{"compound": "OsC3O3Cl2", "space_group": "C2/m", "method": "r2SCAN+rVV10", "shortest C–O bond length [Å]": 1.14, "shortest Os–C bond length [Å]": 1.88, "shortest Os–Cl bond length [Å]": 2.42}
{"compound": "BaTm2Te4", "space_group": "Pnma", "method": "r2SCAN+rVV10", "shortest Tm–Te bond length [Å]": 3.00, "shortest Ba–Te bond length [Å]": 3.51}